Simulation summary

r2SCANh gives SrZnB2O5 in C2/c a static k value of 13.9.
r2SCAN, with HSE06's ε∞ gives Ba5O(AsO4)3 in P63/m a static k value of 10.1.